First-principles data

When Cd4MgSe2Te3 (Imm2) is calculated with HSE06 (remark: without LO-TO splitting), the highest phonon wavenumber at q = 0 (without LO–TO splitting) is 282 cm-1.

We ran r2SCAN on monoclinic VNb$_{5}$N$_{3}$ (Cm) and found that its resistivity ρ at 300 K is 37.0 uOhm cm.

We ran MN15-L on rhombohedral GaAlPSb (R3m) and found that its CBM effective mass is 0.35 m_e.

We ran HSEsol on tetragonal Ti$_{2}$CuPd$_{5}$ (I4/mmm) ((001)-plane biaxial strain: -3.6%) and found that its average volume per atom is 13.7 Å³/atom.